According to r²SCAN+rVV10 on r²SCAN geometries, interstitial Ir in amorphous Nb2O5 (charge state +1, averaged over cells) (remark: not checked against measurements; a learned potential made the glass) has a barrier to migrate 10 Å from its lowest site of 2.33 eV.
According to DFT (r2SCAN), an extra Sr atom in phosphosilicate glass with one P to eight Si (charge +2, mean over cells) (remark: not checked against measurements; the glass is a bond-switching model) has a barrier to migrate 10 Å from its lowest site of 1.95 eV.